r2SCAN-D4//ωB97X-D3(BJ) gives the gas-phase dissociation Ti(OMe)4(SMe2) → Ti(OMe)3(SMe2) + OCH3 (remark: not checked against measurements) a bond dissociation energy D_0 of 4.07 eV.